Simulation summary

## AuCu3-type lanthanum tristannide
r²SCAN results
room-temperature resistivity: 27.0 micro-ohm cm
experimental value: resistivity = 19.5 μΩ cm (AuCu3 type, single crystal, 300 K, four-probe dc)

## Ca2W3O8 [Cm], at 300 K
r²SCAN+U results
median mean free path Λ of thermal energy carriers: 70 nm
κ-weighted median phonon speed: 3.0 km s⁻¹
median relaxation time of heat-carrying phonons: 20 ps